{"formula": "Nb(110)/Ir(111) bcc/fcc interface", "case": "listed from the bottom up, matched at 5:6 surface cells, strained by up to 0.6%, each crystal's close-packed rows turned from the last one's by 19°", "xc": "r²SCAN", "remark": "an idealized interface", "net Bader charge per unit area of the lower Nb [e/nm²]": 6.2, "Bader charge transfer per unit area, top Ir (positive when this Ir donates electrons) [e/nm²]": -6.2}